DFT results

crystal & symmetry & functional & calculated band gap [eV] \\
\hline
pilsenite (Bi4Te3) & R-3m & optB86b-vdW & 0.00 \\